DFT results

Crystal; Symmetry; System; Functional; Remark; Electron affinity [eV]; experimental value
KAsF6; R-3; (11-20) face, 11.1 Å film; r²SCAN; -; 3.75; -
rock-salt MgSe; Fm-3m; (110) surface, 9.7 Å film; vdW-DF; -; 4.11; -
MoWS4; C2/m; nanosheet, 1 layer; LDA; -; 4.27; -
ZnHgSe2; P3m1; (11-20) face, 8.3 Å film; GGA-PBE; -; 4.29; -
ZnSnO3; C2/m; (001) surface, 12.0 Å film; HSE06@PBE; -; 6.00; -
Al3Ga2NP4; Cm; (010) face, 3.7 Å film; GGA-PBEsol; -; 3.61; -
GaAl2As3; -; (100) film, about 10 Å thick ({110} on the underlying cubic axes), with P for the outermost As; GGA-PBE; -; 4.46; -
GaInSe2; -; nanosheet; r²SCAN; doubtful; 3.54; -
AlLaO3; I4/mcm; (100) face, 5.4 Å film; PW91; -; 1.92; -
B1 CdS; -; (001) face, 5.4 Å film; GGA-PBE; -; 4.34; CdS (P63mc): electron affinity = 4.5 eV
Ta2MgO6; P42/mnm; (100) face, 7.2 Å film; GGA-PBE; -; 4.85; -
AlGaInP3; P3m1; (11-20) face, 4.0 Å film; HSE06@PBE; -; 3.44; -
Al2GeSiO7; Cm; (010) face, 11.8 Å film; HSE06@PBE; -; 3.73; -
wurtzite InN; P63mc; (10-10) face, 6.2 Å film; GGA-PBE; -; 4.56; InN (P63mc): electron affinity = 5.8 eV (approximate value)
Li2SiO3; Cmc21; (110) surface, 9.2 Å film; PBE+D3(BJ); -; 2.41; -
Al2PAs; Pmn21; (110) face, 13.6 Å film; r²SCAN; -; 3.79; -
Ga4SeS3; Cm; nanosheet, 1 layer; PBEsol+D3(BJ); doubtful; 3.64; -
Ba2PCl; R-3m; (11-20) face, 4.6 Å film; GGA-PBEsol; -; 1.61; -
AlSb; F-43m; (110) surface, 10.9 Å film; GGA-PBEsol; -; 4.42; electron affinity = 3.65 eV (single crystal, (110) face, photoelectric threshold minus gap)
hexagonal-diamond Ge; -; (10-10) face, 13.9 Å film, hydrogen-capped; WC; -; 3.57; -
CdI2-type MgI2; P-3m1; sheet, 2 layers; PBE+D3(BJ); -; 2.74; -
PtSnS4; -; nanosheet; HSE03; -; 4.64; -
AlGaAsSb; R3m; (11-20) face, 4.2 Å film; LDA; -; 3.80; -
GaCu2ScO4; P-3m1; (11-20) face, 4.6 Å film; HSE06; -; 2.80; -
Y2Sc3AlN6; C2/m; (010) surface, 14.6 Å film; LDA; -; 2.35; -
InGaAlAs3; Imm2; (010) surface, 8.3 Å film; GGA-PBE; -; 3.93; -
GaS; -; As substituting for S in a sheet, 1 in 18; HSE06@PBE; -; 5.54; -
ZrSe3; -; sheet; GGA-PBE; -; 4.81; -
AlInO3; R3c; (11-20) face, 10.3 Å film; vdW-DF; -; 4.75; -
HfOS; P213; (001) face, 5.6 Å film; PBE0@PBE; -; 2.26; -
Ga3Se2S; Cm; nanosheet, 2 layers; rev-vdW-DF2; doubtful; 4.43; -
SnSi3C4; P3m1; (11-20) face, 8.0 Å film; HSE06@PBE; -; 4.42; -